Calculated properties

GaNi15Hf4 (P4/mmm, tetragonal) by r2SCAN → states at the Fermi level 0.24 per eV per atom
CaRh2Zn3 (P6/mmm) by r2SCAN → states at the Fermi level 0.34 per eV per atom
AlPt14Pd (Amm2, orthorhombic) by r2SCAN → states at the Fermi level 1.53 per eV per atom
NiSc3Y3 (C2/m, monoclinic) by r2SCAN → states at the Fermi level 1.06 per eV per atom